Computed values

Task: estimate the PBEsol on rescaled r2SCAN geometries result for Cl trapped at a vacancy of Ti in Ti2N (P42/mnm) (remark: not checked against measurements; the lowest interstitial has a host atom off its site, which may take a high barrier to reach; in the undisturbed crystal it would dissolve less, bind to vacancies more strongly and perhaps move faster).
Answer: log10 of the vacancy concentration per host atom required to trap 50% of the Cl at 100 °C -32.9, log10 of the vacancy concentration per host atom required to trap 50% of the Cl at 400 °C -18.3 and log10 of the vacancy concentration per host atom required to trap 50% of the Cl at 800 °C -11.6

Task: estimate the RPBE on rescaled r2SCAN geometries result for Cl trapped at a vacancy of C in Ti2CN (I41/amd) (remark: not checked against measurements; the lowest interstitial has a host atom off its site, which may take a high barrier to reach; in the undisturbed crystal it would dissolve less, bind to vacancies much more strongly and perhaps move faster; the small cell strains the interstitial, raising its energy; the lone vacancy reconstructs, with one N atom moved from its own site to a site of C).
Answer: log10 of the vacancy concentration per host atom required to trap 50% of the Cl at 100 °C -70.6, log10 of the vacancy concentration per host atom required to trap 50% of the Cl at 400 °C -39.0 and log10 of the vacancy concentration per host atom required to trap 50% of the Cl at 800 °C -24.3

Q: What does PBEsol on rescaled r2SCAN geometries give for Cl trapped at a vacancy of Ta in TaSi2 (P6222) (remark: not checked against measurements)?
A: The log10 of the vacancy concentration per host atom required to trap 50% of the Cl at 100 °C is -58.0, the log10 of the vacancy concentration per host atom required to trap 50% of the Cl at 400 °C is -32.4 and the log10 of the vacancy concentration per host atom required to trap 50% of the Cl at 800 °C is -20.5.

Task: estimate the RPBE on rescaled r2SCAN geometries result for one Cl atom captured by the B monovacancy in hexagonal zirconium boride (#191) (remark: not checked against measurements).
Answer: log10 of the vacancy concentration per host atom required to trap 50% of the Cl at 100 °C -84.4, log10 of the vacancy concentration per host atom required to trap 50% of the Cl at 400 °C -47.1 and log10 of the vacancy concentration per host atom required to trap 50% of the Cl at 800 °C -29.9

Task: estimate the r2SCAN+rVV10 on rescaled r2SCAN geometries result for one chlorine atom captured by a single vacancy in hexagonal titanium (#194) (remark: not checked against measurements).
Answer: log10 of the vacancy concentration per host atom required to trap 50% of the Cl at 100 °C -16.9, log10 of the vacancy concentration per host atom required to trap 50% of the Cl at 400 °C -9.9 and log10 of the vacancy concentration per host atom required to trap 50% of the Cl at 800 °C -6.6